ScTaFeCo (#99) by r2SCAN meta-GGA -> formation energy -0.16 eV/atom
MnCo5Al4 (#123) by r2SCAN meta-GGA -> formation energy -0.45 eV/atom
TaMo3Ga2C2 (#156) by r2SCAN meta-GGA -> formation energy -0.23 eV/atom
UPu2Cl8 (#12) by r2SCAN+rVV10 -> formation energy -2.40 eV/atom
LaTiOSe2 (C2/m) by r2SCAN meta-GGA -> formation energy -2.44 eV/atom
Y4IrAl (F-43m) by r2SCAN meta-GGA -> formation energy -0.57 eV/atom
Y4AuGa3 (#25) by r2SCAN meta-GGA -> formation energy -0.78 eV/atom
Ba2LaPt4Sn3 (P-4m2) by r2SCAN meta-GGA -> formation energy -0.93 eV/atom
La3Fe4Ga4 (I-43m) by r2SCAN meta-GGA -> formation energy -0.32 eV/atom
C12H12Ho2N2O16 (#2) by r2SCAN+rVV10 -> formation energy -1.18 eV/atom
Cs2PaOBr5 (I4mm) by r2SCAN+rVV10 -> formation energy -2.18 eV/atom
CsTl2ZrBr8 (#10) by r2SCAN+rVV10 -> formation energy -1.36 eV/atom
Ta2Fe21B6 (#225) by r2SCAN meta-GGA -> formation energy -0.17 eV/atom
VMo2Si (#40) by r2SCAN meta-GGA -> formation energy -0.46 eV/atom
Eu4MgTi3O12 (#2) by r2SCAN meta-GGA -> formation energy -3.40 eV/atom
Tl2GaPaF8 (#119) by r2SCAN meta-GGA -> formation energy -2.96 eV/atom